Ti2Zr2NbHfN6 (space group Pm, No. 6), Sn on the Zr site (site 1 of 2), 1 in 4 by PBE -> density of states within about 0.4 eV of the Fermi level 0.402 states/eV per atom
Sn2Pb3Si3 (space group P3m1) by RPBE -> density of states within about 0.4 eV of the Fermi level 0.145 states/eV per atom
Bi3Cu2Au (space group P-3m1, No. 164) by PBEsol -> density of states within about 0.4 eV of the Fermi level 0.440 states/eV per atom
rock-salt LaSb (space group Fm-3m), neutral La vacancy, 32-atom cell by LDA -> density of states within about 0.4 eV of the Fermi level 0.359 states/eV per atom